Computed values

Compound, Symmetry, Functional, Remark, ΔE_hull [meV/atom], Crystallographic density Dx [g/cc], M_tot (excl. Tb 4f) [μB per formula unit]
GdTbO2Br2, P4mm, r²SCAN+rVV10, 4f levels left out, 1, 6.95, 0.00